With r²SCAN+rVV10, we obtain for orthorhombic Cl6KRuTl2 [Pmmn] a field gradient Vzz (K) of 0.71 ×10²¹ V/m², a field gradient's asymmetry (K) of 0.87, a quadrupole coupling size (K) of 1.04 MHz, a highest NQR line (K) of 0.580 MHz, a field gradient Vzz (Tl) of -3.43 ×10²¹ V/m² and a field gradient's asymmetry (Tl) of 0.48.